Computed values

* Mg2OSe (space group #59), N_O: DFT-HSE06 (remark: further charges may be stable) (+/-) thermodynamic transition level above the valence band edge 0.67 eV, (+/-) thermodynamic transition level below the conduction band edge 2.90 eV